Computed values

## Cu₂Na₄RbCsS₄ [Cmmm]
r2SCAN results
average distance from Rb to its 4 nearest neighbors: 3.466 Å